orthorhombic Ca<sub>2</sub>Si, Ni<sub>Ca</sub>, 4c (0.15, 0.25, 0.58) | r2SCAN with HSE06 band edges | zero phonon line (electron capture at charge 0) 0.38 eV | relaxation energy (electron capture at charge 0) 0.16 eV | mean phonon energy (electron capture at charge 0) 23 meV | lower bound on the Huang Rhys factor (electron capture at charge 0) 6.7 | classical barrier to nonradiative capture (electron capture at charge 0) 0.08 eV | emission peak if radiative (electron capture at charge 0) 0.23 eV
ordered Ba<sub>0.5</sub>Ca<sub>0.5</sub>AgAs [P-3m1, No. 164], (01-12) surface, Ag termination above As | r2SCAN+rVV10 | empty surface states below conduction bottom 0.27 eV | tensile surface stress averaged over directions 0.1 N/m
BaSi<sub>2</sub>O<sub>2</sub>N<sub>2</sub> [Pbcn, No. 60], vanadium-on-silicon substitution | DFT-HSE06 | transition level above valence band (+1/0) 2.04 eV | transition level below conduction band (+1/0) 2.40 eV | transition level above valence band (0/-1) 3.26 eV | transition level below conduction band (0/-1) 1.18 eV
monoclinic HfO<sub>2</sub>, S<sub>O</sub>–S<sub>O</sub> pair | DFT-HSE06 (remark: the host may rearrange around S_O–S_O(+8); S_O–S_O(+8) may not be converged; a level of S_O–S_O may be missing) | metastable transition level above valence band (+8/+7) 1.34 eV | metastable transition level below conduction band (+8/+7) 4.35 eV
Y<sub>2</sub>Cr<sub>2</sub>Si<sub>2</sub>C [C2/m, No. 12] | DFT-r2SCAN | energy of formation -0.6 eV/atom
In3PO4 [P63], In vacancy, in the growth that favours it most | r2SCAN with HSE06 band edges | formation energy with Fermi level in mid gap 0.11 eV
Ba<sub>2</sub>Mg<sub>3</sub>F<sub>10</sub> [C2/m, No. 12], neutral V<sub>F</sub>, under F-rich conditions, 4i site with fractional coordinates 0.26, 0, 0.72 | DFT-r2SCAN | unrelaxed formation energy 6.92 eV | change of net moment 1 μB
Li4InAsO6 [C2], Cr on Li's site, site 2a at 0 0.67 0, in the growth that favours it most | r2SCAN with HSE06 band edges | formation energy with Fermi level at valence band top (charge -1) 7.07 eV | formation energy with Fermi level at valence band top (charge -2) 11.73 eV | formation energy with Fermi level at valence band top (charge -3) 15.60 eV